Computed values

compound, system, method, remark, "E_th (thermochemical, 0 K) [eV]"
gas-phase electron-impact dissociative ionization AsOCl₂ + e⁻ → Cl⁺ + AsOCl + 2e⁻, -, PBE0-D3(BJ)//ωB97X-D3(BJ), not checked against measurements, 14.44
gas-phase electron-impact dissociative ionization e + IrF(CO) → IrF⁺ + CO + 2e, -, CCSD(T)//ωB97X-D3(BJ), not checked against measurements, 12.14
the gas-phase dissociative ionization e⁻ + AlMe(SMe) → Al(SMe) + CH3⁺ + 2 e⁻, -, ωB97M-V//ωB97X-D3(BJ), not checked against measurements, 11.33
gas-phase ion-pair formation e⁻ + Ru(CO)(NH3) → Ru(NH3)⁻ (as loosely held pieces) + CO⁺ + e⁻, -, ωB97M-V//ωB97X-D3(BJ), not checked against measurements, 16.12
gas-phase dissociative ionization e⁻ + Ga(Me-amd) → Ga + Me-amd⁺ (rearranged) + 2 e⁻, "Me-amd: N,N'-dimethylacetamidinato", PBE0-D3(BJ)//ωB97X-D3(BJ), not checked against measurements, 11.76
the gas-phase ion-pair formation e⁻ + BF(OH2) → B(OH2)⁺ + F⁻ + e⁻, -, CCSD(T)//ωB97X-D3(BJ), not checked against measurements; the neutral has a lower form, 10.46
"dissociative electron ionisation of an isolated WO₂ molecule into WO⁺, atomic oxygen and 2 outgoing electrons", -, ωB97M-V//ωB97X-D3(BJ), not checked against measurements; spin-contaminated, 14.63
the gas-phase dissociative ionization e⁻ + Ru(acac)(CO)2 → Ru(acac)(CO) + CO⁺ + 2 e⁻, acac: acetylacetonato, ωB97M-V//ωB97X-D3(BJ), not checked against measurements, 16.33
the gas-phase dissociative ionization e⁻ + ZnCl2(CO) → ZnCl2 + CO⁺ + 2 e⁻, -, CCSD(T)//ωB97X-D3(BJ), not checked against measurements, 14.18
the gas-phase dissociative electron attachment e⁻ + IrCp(cod) → IrCp⁻ + cod, "cod: 1,5-cyclooctadiene", r²SCAN-D4//ωB97X-D3(BJ), not checked against measurements, 4.07
gas-phase dissociative electron attachment e⁻ + MeOCH2CH2OMe → CH3OCH2CH2O⁻ + CH3, "parent molecule: 1,2-dimethoxyethane", CCSD(T)//ωB97X-D3(BJ), not checked against measurements, 1.59
gas-phase ion-pair formation e⁻ + SiF3(OEt) → SiF2(OEt)⁺ + F⁻ + e⁻, -, PBE0-D3(BJ)//ωB97X-D3(BJ), not checked against measurements, 11.35
gas-phase dissociative electron attachment e⁻ + In(allyl)Me → InMe + allyl⁻, -, PBE0-D3(BJ)//ωB97X-D3(BJ), not checked against measurements, 0.14
the gas-phase dissociative electron attachment e⁻ + Cd(OH) → Cd + OH⁻, -, PBE0-D3(BJ)//ωB97X-D3(BJ), not checked against measurements, -0.22
gas-phase dissociative ionization e⁻ + ZrCl(OMe)2 → ZrCl(OMe)⁺ + OCH3 + 2 e⁻, -, r²SCAN-D4//ωB97X-D3(BJ), not checked against measurements, 11.44
the gas-phase dissociative electron attachment e⁻ + PCl2(OiPr) → PCl2 + OiPr⁻, -, PBE0-D3(BJ)//ωB97X-D3(BJ), not checked against measurements, 1.99
gas-phase dissociative ionization e⁻ + c-C4F6 → C4F5 (SMILES F[C]1C(F)=C(F)C1(F)F) + F⁺ + 2 e⁻, parent molecule: hexafluorocyclobutene, CCSD(T)//ωB97X-D3(BJ), -, 22.30
gas-phase dissociative ionization e⁻ + ZnH(OtBu) → ZnH⁺ + OtBu + 2 e⁻, -, ωB97M-V//ωB97X-D3(BJ), not checked against measurements, 11.62
TaCl⁻ + H dissociation channel of electron attachment to an isolated TaHCl molecule, -, CCSD(T)//ωB97X-D3(BJ), "not checked against measurements; includes a large, rough spin-orbit shift; a ground state's spin is unsure", 1.64
gas-phase dissociative ionization e⁻ + BCl(NMe3) → B(NMe3)⁺ + Cl + 2 e⁻, -, B2GP-PLYP-D3(BJ)//ωB97X-D3(BJ), not checked against measurements, 9.94
the gas-phase dissociative ionization e⁻ + TeCl(NMe2) → TeCl + NMe2⁺ + 2 e⁻, -, B2GP-PLYP-D3(BJ)//ωB97X-D3(BJ), "not checked against measurements; a ground state's spin is unsure; the ion is taken intact, though it has a lower isomer", 10.82
the gas-phase dissociative electron attachment e⁻ + CF3CH2CHF2 → CHF2CHCF3⁻ + H, "parent molecule: 1,1,1,3,3-pentafluoropropane", r²SCAN-D4//ωB97X-D3(BJ), not checked against measurements, 1.93
gas-phase dissociative ionization e⁻ + RuCp(CO)2 → RuCp(CO) + CO⁺ + 2 e⁻, -, B2GP-PLYP-D3(BJ)//ωB97X-D3(BJ), not checked against measurements, 16.54
gas-phase dissociative ionization e⁻ + BMe(AsH3) → B(AsH3) + CH3⁺ + 2 e⁻, -, B2GP-PLYP-D3(BJ)//ωB97X-D3(BJ), not checked against measurements; a ground state's spin is unsure, 13.47